Crystal	Space group	Case	lab value	Theory	Result
ZnSiO3	R32	-	ZnSiO3 (high-pressure P21/c clinopyroxene): bulk modulus 68 GPa (high-pressure phase, K0 referred to zero pressure)	MACE-MPA-0 (machine-learned potential)	compression modulus 205 GPa
NiCdSn₂	-	(10-10) film, ca. 7 Å thick, in the ordered crystal's own setting, outermost Sn sites occupied by Pb	-	PBEsol	density of states within about 0.2 eV of the Fermi energy 0.735 states/eV per atom